crystal & symmetry & system & functional & remark & result \\
\hline
NbNi$_7$ & No. 187 & neutral vacant Ni site (site 1 of 3), 24-atom host supercell, Nb-rich regime & GGA-PBEsol & - & formation energy 1.77 eV \\
ScHfIrCu & No. 216 & - & r²SCAN+D3(BJ) & - & volume 16.7 Å³/atom \\
MgLaPd2Ge2 & P-3m1 & (10-10) surface, 11.2 Å film & v2-sregTM & - & work function 4.40 eV \\
Mn$_2$CoGe & No. 216 & Ru substitutional on Co, 1 out of 8 & GGA-PBEsol & doubtful & substitution energy -0.02 eV \\
Ti$_6$C$_5$O & No. 12 & (010) surface plane, t$_{film}$ = 9.1 Å & GGA-PBEsol & - & work function 4.12 eV \\
Pd$_2$GeO$_6$ & No. 12 & - & SevenNet-0+D3(BJ) (machine-learned potential) & - & lowest optical phonon at the zone centre (negative if imaginary) 74.68 cm⁻¹ \\
Ti$_3$V$_2$C$_5$ & No. 12 & - & rMS-RPBEl & - & formation energy -0.74 eV/atom \\
ilmenite-type ZnGeO3 & R-3 & Mn substituting for Ge, 1 in 8 & r²SCAN0 & - & calculated widest gap near the Fermi level 5.406 eV; calculated gap between filled and empty levels 5.406 eV; net spin moment of the cell 3 μB; largest spin moment on one atom 2.801 μB \\
AuCrTe$_2$ & No. 166 & (10$\bar{1}$0) surface plane, t$_{film}$ = 6.8 Å & GGA-PBEsol & - & work function 4.70 eV \\
MgAgZn$_2$ & No. 139 & Ga substitutional on Zn, 1 out of 16 & r2SCAN meta-GGA & - & mean distance from the doped site to its 12 nearest neighbours 2.852 Å; change in volume per atom 0.570 % \\
Sr$_2$Pt$_3$AuGe$_4$ & No. 115 & - & r²SCAN+SOC & - & density of states within about 0.4 eV of the Fermi level 0.407 states/eV per atom \\
MgBi$_2$ & No. 12 & neutral Bi-on-Mg antisite, 36-atom supercell & rev-vdW-DF2 & doubtful: the cells may differ in a second way, such as a distortion that only some of them made, so their differences needn't come from the stated change & density of states within about 0.4 eV of the Fermi level 0.453 states/eV per atom \\
24R-SiC & No. 160 & Se substitutional on C (site 7 of 8), 12.5% Se substitution & SG4 & - & calculated gap between filled and empty levels 0.000 eV \\
AuAgBiSe3 & P21/m & - & BEEF-vdW & - & density of states within about 0.4 eV of the Fermi level 0.421 states/eV per atom \\
Mg2Zn5S7 & R3m & neutral Zn vacancy (site 1 of 5), 42-atom cell, from the pure elements & PBEsol+D3 & doubtful: it includes the strain energy of another functional's geometry & formation energy 4.62 eV \\
Mg$_3$Y$_3$Au$_2$Cu & No. 189 & (10$\bar{1}$0) surface plane, t$_{film}$ = 19.6 Å & GGA-PBEsol & - & density of states within about 0.2 eV of the Fermi level 0.839 states/eV per atom \\